First-principles data

* tetragonal Zn3AgSc4 (P4/mmm, tetragonal): r2SCAN reflectance (450 nm) 45 %, reflectance (550 nm) 45 %, reflectance (633 nm) 49 %, reflectance (650 nm) 50 %